{"formula": "Os7Er4Ge6", "sg": "#229", "xc": "DFT (r2SCAN)", "electrons per atom (filled shells, Er 5d)": 2.2, "band centre from the Fermi level (filled shells, Er 5d) [eV]": -3.08, "electrons per atom (filled shells, Os 5d)": 7.1, "band centre from the Fermi level (filled shells, Os 5d) [eV]": -2.37, "electrons per atom (filled shells, Ge 4s)": 1.3, "band centre from the Fermi level (filled shells, Ge 4s) [eV]": -9.15}
{"formula": "Ga2InPd8", "sg": "#71", "xc": "DFT (r2SCAN)", "electrons per atom (filled shells, Ga 4s)": 1.2, "band centre from the Fermi level (filled shells, Ga 4s) [eV]": -6.93, "electrons per atom (filled shells, Ga 4p)": 2.0, "band centre from the Fermi level (filled shells, Ga 4p) [eV]": -3.62}
{"formula": "Mn3Li2F8", "sg": "#2", "xc": "r²SCAN+U", "electrons per atom (filled shells, Mn 3d)": 5.1, "band centre from the valence band top (filled shells, Mn 3d) [eV]": -1.84, "electrons per atom (filled shells, F 2p)": 5.8, "band centre from the valence band top (filled shells, F 2p) [eV]": -4.47}
{"formula": "Ga5Ir3", "sg": "#118", "xc": "DFT (r2SCAN)", "electrons per atom (filled shells, Ir 5d)": 8.0, "band centre from the Fermi level (filled shells, Ir 5d) [eV]": -3.41, "electrons per atom (filled shells, Ga 4s)": 1.1, "band centre from the Fermi level (filled shells, Ga 4s) [eV]": -7.15, "electrons per atom (filled shells, Ga 4p)": 2.0, "band centre from the Fermi level (filled shells, Ga 4p) [eV]": -4.67}
{"formula": "MnLaKTe3", "sg": "#63", "xc": "r²SCAN+rVV10", "electrons per atom (filled shells, K 3p)": 6.0, "band centre from the valence band top (filled shells, K 3p) [eV]": -13.64, "electrons per atom (filled shells, La 5d)": 1.9, "electrons per atom (filled shells, La 4f)": 0.2, "band centre from the valence band top (filled shells, La 4f) [eV]": -0.83, "electrons per atom (filled shells, Mn 3d)": 5.4}
{"formula": "C12H9ClN4Pt", "sg": "#15", "xc": "r²SCAN+rVV10", "electrons per atom (filled shells, H 1s)": 0.7, "band centre from the valence band top (filled shells, H 1s) [eV]": -6.90, "electrons per atom (filled shells, Cl 3p)": 5.7, "band centre from the valence band top (filled shells, Cl 3p) [eV]": -1.81}
{"formula": "Ba3Pd4In2", "sg": "C2/m", "xc": "DFT (r2SCAN)", "electrons per atom (filled shells, Ba 5p)": 5.9, "band centre from the Fermi level (filled shells, Ba 5p) [eV]": -13.77, "electrons per atom (filled shells, Pd 4d)": 9.6, "band centre from the Fermi level (filled shells, Pd 4d) [eV]": -2.72, "electrons per atom (filled shells, In 5s)": 1.5, "band centre from the Fermi level (filled shells, In 5s) [eV]": -5.35}
{"formula": "AgGa2O6P", "sg": "#15", "xc": "DFT (r2SCAN)", "electrons per atom (filled shells, Ag 4d)": 9.9, "band centre from the valence band top (filled shells, Ag 4d) [eV]": -1.22, "electrons per atom (filled shells, Ga 4s)": 0.5, "band centre from the valence band top (filled shells, Ga 4s) [eV]": -6.80, "electrons per atom (filled shells, Ga 4p)": 0.8, "band centre from the valence band top (filled shells, Ga 4p) [eV]": -4.68}
{"formula": "V2GaBiS6", "sg": "#11", "xc": "r²SCAN+rVV10", "electrons per atom (filled shells, V 3d)": 3.6, "band centre from the valence band top (filled shells, V 3d) [eV]": -1.99, "electrons per atom (filled shells, S 3p)": 4.6, "band centre from the valence band top (filled shells, S 3p) [eV]": -3.28}
{"formula": "AlIn3Zn4Ca2", "sg": "#115", "xc": "DFT (r2SCAN)", "electrons per atom (filled shells, Al 3p)": 2.8, "band centre from the Fermi level (filled shells, Al 3p) [eV]": -2.92}
{"formula": "Sr2AlHO3", "sg": "I4mm", "xc": "DFT (r2SCAN)", "electrons per atom (filled shells, Al 3p)": 0.7, "band centre from the valence band top (filled shells, Al 3p) [eV]": -3.78, "electrons per atom (filled shells, O 2p)": 5.3, "band centre from the valence band top (filled shells, O 2p) [eV]": -2.23, "electrons per atom (filled shells, H 1s)": 1.5, "band centre from the valence band top (filled shells, H 1s) [eV]": -1.81}
{"formula": "Sr2Pd6SiB", "sg": "R-3m", "xc": "DFT (r2SCAN)", "electrons per atom (filled shells, Pd 4d)": 9.4, "band centre from the Fermi level (filled shells, Pd 4d) [eV]": -3.21, "electrons per atom (filled shells, Si 3p)": 3.1, "band centre from the Fermi level (filled shells, Si 3p) [eV]": -3.34, "electrons per atom (filled shells, B 2p)": 2.6, "band centre from the Fermi level (filled shells, B 2p) [eV]": -4.03}
{"formula": "CeFeSi-type TiGdGe", "xc": "DFT (r2SCAN)", "electrons per atom (filled shells, Gd 5d)": 2.2, "band centre from the Fermi level (filled shells, Gd 5d) [eV]": -1.73, "electrons per atom (filled shells, Gd 4f)": 7.0, "band centre from the Fermi level (filled shells, Gd 4f) [eV]": -5.12, "electrons per atom (filled shells, Ti 3d)": 2.8, "band centre from the Fermi level (filled shells, Ti 3d) [eV]": -1.29}
{"formula": "Mg5Sc4Y", "sg": "#123", "xc": "DFT (r2SCAN)", "electrons per atom (filled shells, Y 4d)": 2.5, "band centre from the Fermi level (filled shells, Y 4d) [eV]": -1.11, "electrons per atom (filled shells, Sc 3d)": 2.1, "band centre from the Fermi level (filled shells, Sc 3d) [eV]": -0.88}
{"formula": "CuAuSb3", "sg": "P-6c2", "xc": "DFT (r2SCAN)", "electrons per atom (filled shells, Cu 3d)": 9.7, "band centre from the Fermi level (filled shells, Cu 3d) [eV]": -3.62, "electrons per atom (filled shells, Au 5d)": 9.6, "band centre from the Fermi level (filled shells, Au 5d) [eV]": -5.01, "electrons per atom (filled shells, Sb 5s)": 1.9, "band centre from the Fermi level (filled shells, Sb 5s) [eV]": -9.13}
{"formula": "Cd2Ge2AsP3", "sg": "#5", "xc": "DFT (r2SCAN)", "electrons per atom (filled shells, Cd 4d)": 10, "band centre from the valence band top (filled shells, Cd 4d) [eV]": -8.51, "electrons per atom (filled shells, Ge 4s)": 1.3, "band centre from the valence band top (filled shells, Ge 4s) [eV]": -9.88, "electrons per atom (filled shells, Ge 4p)": 2.4, "electrons per atom (filled shells, As 4s)": 1.7}
{"formula": "Pt2CaGe", "sg": "#63", "xc": "DFT (r2SCAN)", "electrons per atom (filled shells, Pt 5d)": 9.2, "band centre from the Fermi level (filled shells, Pt 5d) [eV]": -3.15, "electrons per atom (filled shells, Ge 4s)": 1.6, "band centre from the Fermi level (filled shells, Ge 4s) [eV]": -9.08, "electrons per atom (filled shells, Ge 4p)": 3.0, "band centre from the Fermi level (filled shells, Ge 4p) [eV]": -4.14}
{"formula": "CrTaSe4", "sg": "P2/m", "xc": "r²SCAN+rVV10", "electrons per atom (filled shells, Cr 3d)": 4.8, "band centre from the Fermi level (filled shells, Cr 3d) [eV]": -2.32, "electrons per atom (filled shells, Ta 5d)": 3.6, "electrons per atom (filled shells, Se 4p)": 4.4, "band centre from the Fermi level (filled shells, Se 4p) [eV]": -3.07}
{"formula": "Ir3Ta", "sg": "#194", "xc": "DFT (r2SCAN)", "electrons per atom (filled shells, Ta 5d)": 3.9, "band centre from the Fermi level (filled shells, Ta 5d) [eV]": -3.53, "electrons per atom (filled shells, Ir 5d)": 7.8, "band centre from the Fermi level (filled shells, Ir 5d) [eV]": -3.65}
{"formula": "C20H20Cl2CoN4O10", "sg": "#2", "xc": "r²SCAN+rVV10", "electrons per atom (filled shells, N 2p)": 3.4, "band centre from the valence band top (filled shells, N 2p) [eV]": -4.90, "electrons per atom (filled shells, H 1s)": 0.6, "band centre from the valence band top (filled shells, H 1s) [eV]": -6.83, "electrons per atom (filled shells, Co 3d)": 7.2, "band centre from the valence band top (filled shells, Co 3d) [eV]": -1.72}
{"formula": "Al4PtAcSi2", "sg": "#123", "xc": "DFT (r2SCAN)", "electrons per atom (filled shells, Al 3p)": 2.0, "band centre from the Fermi level (filled shells, Al 3p) [eV]": -4.60, "electrons per atom (filled shells, Si 3p)": 2.9, "band centre from the Fermi level (filled shells, Si 3p) [eV]": -4.17}
{"formula": "PtBa2Ge", "sg": "#11", "xc": "DFT (r2SCAN)", "electrons per atom (filled shells, Ba 5p)": 6.0, "band centre from the Fermi level (filled shells, Ba 5p) [eV]": -14.16, "electrons per atom (filled shells, Pt 5d)": 9.3, "band centre from the Fermi level (filled shells, Pt 5d) [eV]": -3.04, "electrons per atom (filled shells, Ge 4s)": 1.7, "band centre from the Fermi level (filled shells, Ge 4s) [eV]": -8.27}
{"formula": "Ge3MoF9", "sg": "Cc", "xc": "r²SCAN+U", "electrons per atom (filled shells, Ge 4s)": 1.7, "band centre from the valence band top (filled shells, Ge 4s) [eV]": -4.16, "electrons per atom (filled shells, Ge 4p)": 0.9, "band centre from the valence band top (filled shells, Ge 4p) [eV]": -3.78, "electrons per atom (filled shells, Mo 4d)": 3.8, "band centre from the valence band top (filled shells, Mo 4d) [eV]": -2.37}
{"formula": "Pd2CoSc8", "sg": "#12", "xc": "DFT (r2SCAN)", "electrons per atom (filled shells, Sc 3d)": 1.9, "band centre from the Fermi level (filled shells, Sc 3d) [eV]": -1.32, "electrons per atom (filled shells, Co 3d)": 7.9, "band centre from the Fermi level (filled shells, Co 3d) [eV]": -2.01, "electrons per atom (filled shells, Pd 4d)": 9.2, "band centre from the Fermi level (filled shells, Pd 4d) [eV]": -3.64}
{"formula": "Bi2Pd3Se", "sg": "#15", "xc": "DFT (r2SCAN)", "electrons per atom (filled shells, Se 4p)": 4.4, "band centre from the Fermi level (filled shells, Se 4p) [eV]": -4.28}
{"formula": "TiPd3In2", "sg": "Cmmm", "xc": "DFT (r2SCAN)", "electrons per atom (filled shells, Ti 3d)": 2.7, "band centre from the Fermi level (filled shells, Ti 3d) [eV]": -2.41, "electrons per atom (filled shells, Pd 4d)": 9.3, "band centre from the Fermi level (filled shells, Pd 4d) [eV]": -3.60, "electrons per atom (filled shells, In 5s)": 1.1, "band centre from the Fermi level (filled shells, In 5s) [eV]": -6.52}
{"formula": "InZnMgCa", "sg": "#216", "xc": "DFT (r2SCAN)", "electrons per atom (filled shells, Zn 3d)": 10, "band centre from the Fermi level (filled shells, Zn 3d) [eV]": -7.42, "electrons per atom (filled shells, In 5s)": 1.6, "band centre from the Fermi level (filled shells, In 5s) [eV]": -5.65, "electrons per atom (filled shells, In 5p)": 3.6, "band centre from the Fermi level (filled shells, In 5p) [eV]": -2.01}
{"formula": "ZnNi4Y", "sg": "#65", "xc": "DFT (r2SCAN)", "electrons per atom (filled shells, Y 4d)": 2.3, "band centre from the Fermi level (filled shells, Y 4d) [eV]": -2.72, "electrons per atom (filled shells, Ni 3d)": 8.9, "band centre from the Fermi level (filled shells, Ni 3d) [eV]": -1.74, "electrons per atom (filled shells, Zn 3d)": 9.9, "band centre from the Fermi level (filled shells, Zn 3d) [eV]": -7.30}
{"formula": "Ir7Ni3", "sg": "#12", "xc": "DFT (r2SCAN)", "electrons per atom (filled shells, Ni 3d)": 8.7, "band centre from the Fermi level (filled shells, Ni 3d) [eV]": -2.36, "electrons per atom (filled shells, Ir 5d)": 7.9, "band centre from the Fermi level (filled shells, Ir 5d) [eV]": -3.73}
{"formula": "Pt3Rh2Y", "sg": "#65", "xc": "DFT (r2SCAN)", "electrons per atom (filled shells, Y 4d)": 1.9, "band centre from the Fermi level (filled shells, Y 4d) [eV]": -2.90, "electrons per atom (filled shells, Pt 5d)": 8.9, "band centre from the Fermi level (filled shells, Pt 5d) [eV]": -3.47, "electrons per atom (filled shells, Rh 4d)": 8.3, "band centre from the Fermi level (filled shells, Rh 4d) [eV]": -2.54}
{"formula": "Hg2TeO3", "sg": "#28", "xc": "r²SCAN+rVV10", "electrons per atom (filled shells, O 2p)": 5.0, "band centre from the valence band top (filled shells, O 2p) [eV]": -2.86}
{"formula": "SnGaPdIrSr", "sg": "#129", "xc": "DFT (r2SCAN)", "electrons per atom (filled shells, Ir 5d)": 8.3, "band centre from the Fermi level (filled shells, Ir 5d) [eV]": -2.43, "electrons per atom (filled shells, Pd 4d)": 9.4, "band centre from the Fermi level (filled shells, Pd 4d) [eV]": -3.25, "electrons per atom (filled shells, Ga 4s)": 1.3, "band centre from the Fermi level (filled shells, Ga 4s) [eV]": -6.75}